First-principles data

- a Si vacancy with added 4 H near the interface of Si3N4 on Si(001), 3.8 Å into the Si from interface 1: r²SCAN (remark: one site in one model; includes a wider rearrangement of the stack; not checked against measurements) Eb relative to 4 free H atoms (positive if bound), at fixed charge q = +2 11.36 eV